Calculated properties

r2SCAN meta-GGA gives Pt1 S5 Y6(11$\bar{1}$) surface [C2/m] a surface energy of 1.03 J/m².